Q: What does r2SCAN+rVV10 give for C$_{24}$H$_{42}$Br$_2$N$_2$S$_2$Si$_2$ (space group No. 2)?
A: The hole effective mass at 16° from the normal to the ac plane is 23 mₑ and the hole band mass in a direction inclined at 12° to [100] is 34 mₑ.